We ran optB88-vdW//rev-vdW-DF2 on the reaction Ru(Me-amd)2(CO)2(g) + 1/2 Si2H6(g) → RuSi(s) + 2 CH3NCCH2(g) + 2 HCN(g) + 2 CO(g) + 9/2 H2(g) (Me-amd: N,N'-dimethylacetamidinate) (remark: this method missed its lab check, putting depositions too far uphill) and found that its E_elec(products) − E_elec(reactants) is 7.61 eV, its Gibbs free energy change at 200 °C for gaseous reactants and products each at 1 bar is 0.47 eV, its Gibbs free energy change at 300 °C for gaseous reactants and products each at 1 bar is -0.77 eV and its Gibbs free energy change at 400 °C for gaseous reactants and products each at 1 bar is -2.03 eV.

When a Zn atom (bonded to 3 O; to 4 O without the defect; 2.63 Å from the defect) at an O vacancy (charge +2; the missing O was bonded to 4 Zn; nearest metals Zn at 2.4 Å, Zn at 2.5 Å, Zn at 2.6 Å, Zn at 2.6 Å and Zn at 3.3 Å) in amorphous indium-zinc oxide (1:3 In:Zn) is calculated with HSE06 on r²SCAN geometries (remark: such values missed their lab check; a learned potential made the glass; includes a lasting rearrangement of the glass), the zinc-67 quadrupolar coupling C_Q is 51.3 MHz.

When HfCl4 adsorbed on F-terminated amorphous SiO2 (4.1 F nm⁻²) (1.45 nm² cell) is calculated with rev-vdW-DF2//r²SCAN+rVV10 (remark: not checked against measurements; one patch of a glass that a learned potential made; the slab has a lower form), the molecular E_ads, negative for exothermic adsorption is -0.45 eV.

When a Ga atom (neighbours O at 1.79, 1.81 and 1.82 Å; nearest metal In at 2.85 Å; 1.85 Å from the defect) with the most spin in its sphere at an O vacancy (charge +1; the missing O was bonded to 1 In and 2 Ga; nearest metals Ga at 1.8 Å, In at 2.3 Å, Ga at 3.0 Å, Zn at 3.1 Å and Ga at 3.4 Å) in amorphous In-Ga-Zn oxide (In:Ga:Zn = 1:1:2) is calculated with LAK on r²SCAN geometries (remark: not checked against measurements; a learned potential made the glass; it may ionize in a larger cell; the isotropic part lacks core polarization; this form is never the stable one in HSE06), the Fermi contact term of the ⁶⁹Ga nucleus is 1116 MHz, the ⁶⁹Ga principal HFCC (smallest in magnitude) is 1063 MHz, the principal value of A(⁶⁹Ga) with the second-largest magnitude is 1065 MHz and the largest-magnitude principal value of the ⁶⁹Ga hyperfine tensor is 1221 MHz.

We ran PBE0-D3(BJ)/SMD//B3LYP-D4 on the aqueous reaction Si(NH2)3(NHBH2) + HF → BH2(NH2) + SiF(NH2)3 (undissociated molecules at 1 mol/L in pure water, no explicit solvent) (remark: ωB97M-V favors borates' fluorination far too much, to judge by measurements; the continuum hydrates HF too weakly) and found that its change in Gibbs energy on reaction at 25 °C is -99.4 kJ mol⁻¹.

When layered hexagonal (held flat) GaN with Lu on 16.7% of the cation sites (clamped to the wurtzite phase's (0001) plane at -1% biaxial strain, one quasi-random Ga40Lu8N48 cell) is calculated with HSE06 on r²SCAN+rVV10 geometries (remark: not checked against measurements), the energy relative to the wz film is 509.0 meV per formula unit.

When Si on Hf's site next to interstitial H in monoclinic HfO2 (P21/c) (in its lowest form at each charge) is calculated with DD-r²SCAN (remark: not checked against measurements), the ε(+/−) − E_v is 3.92 eV, the pressure coefficient of the (+1/-1) transition level relative to the valence band maximum is 21 meV/GPa and the linear pressure coefficient of E_CBM − ε(+1/-1) is -14 meV/GPa.

When the initial uptake of AsH3 with no inhibitor on bare Si(100), with buckled dimers (p(2×2)) versus methylated amorphous SiO2 (a model of SiOCH), with 2.8 Si-CH3 and 1.4 OH per nm² (precursor at 10 Pa) is calculated with transition-state theory on HSE06-D3(BJ)//r²SCAN+rVV10 (no better than guessing on published processes) (remark: r2SCAN+rVV10 missed its lab check on sticking probabilities; first steps on ideal surfaces, not a film's selectivity; one patch of a glass that a learned potential made; the slab may have a lower form; this approach missed its lab check on selectivity), the common logarithm of the uptake rate on bare Si normalized to that on SiOCH at 400 °C is 20.5 and the common logarithm of the uptake rate on bare Si normalized to that on SiOCH at 500 °C is 17.5.